Q: What does r2SCAN give for TaAuCl7 [P1, triclinic]?
A: The D_calc is 3.86 g cm⁻³, the signed distance to the hull of all other phases (positive above) is 14 meV atom⁻¹ and the crystal binding energy relative to isolated atoms is 3.46 eV/atom.

Task: estimate the HSEsol result for Mg3Li2Te4 [P-43m, cubic].
Answer: magnetic moment per atom 0.00 μB/atom

Q: What does PBE with spin-orbit coupling, by independent particles and with the shift to HSE06's gap give for TlSe-type InTlS2 [I4/mcm, tetragonal] (gap: HSE06, wavelength: 589, thickness: 500)?
A: The ion-clamped dielectric constant (independent-particle approximation, SOC included) is 7.72.

Task: estimate the PBE linear response, mean field result for CaCo2As2 [I4/mmm] (transition: Curie).
Answer: Curie temperature T_C in the mean-field approximation (linear-response method) 275 K